Calculated properties

HSE06 hybrid DFT run on weberite-type F7GaNa2Ni, substitutional Pb impurity at the Na site (Pb_Na) (site 1 of 2), 1 of 8 replaced (remark: not the ground state) finished: computed maximum gap around the Fermi energy = 4.783 eV, computed energy separation between the highest filled and lowest empty states = 0.069 eV, total magnetization of the cell = 7 μ_B, maximum atom-resolved spin moment = 1.656 μ_B